a-InGaZnO4 obtained at a quenching rate of 270 K ps⁻¹, O atom (bonded to 1 In, 1 Ga and 1 Zn; 2.88 Å from the defect) at interstitial H (charge -1; as H on metal; nearest metals Ga at 1.6 Å, Ga at 2.0 Å, In at 2.6 Å, Zn at 3.5 Å and Zn at 3.5 Å) | LAK on r2SCAN geometries (remark: such values missed their lab check; a learned potential made the glass; usually not the lowest form at this charge) | NQCC C_Q for ¹⁷O -5.40 MHz